According to DFT (LDA), LaIrGe3 in I4mm, #107 has a mean atomic volume of 19 Å³ per atom.

At the DFT-PBE level, CoNi2WO6 in R3, #146 shows a mean atomic volume of 10 Å³ per atom.

According to PET-OMat-S (machine-learned potential), GeSn2N4 in P2_1/m, #11 has a mean atomic volume of 16 Å³ per atom.

According to DFT-r2SCAN, SnGeSi2O8 in Pm, #6 (+2.4% uniaxial strain along [001]) has a mean atomic volume of 9 Å³ per atom.

According to DFT-r2SCAN, CuBe4P3 in P-6m2 (at 1 GPa) has a mean atomic volume of 13 Å³ per atom.

According to GFN1-xTB (tight binding), NbW3Se8 in Imm2, #44 (-3% uniaxial strain along [001]) has a mean atomic volume of 18 Å³ per atom.

According to SevenNet-0 (machine-learned potential), SrCaCo4As4 in C2/m, #12 has a mean atomic volume of 18 Å³ per atom.

At the rigid-ion Morse (force field) level, Sr2CaO3 in P-3m1, #164 (-2.4% biaxial strain in the (0001) plane) shows a mean atomic volume of 15 Å³ per atom.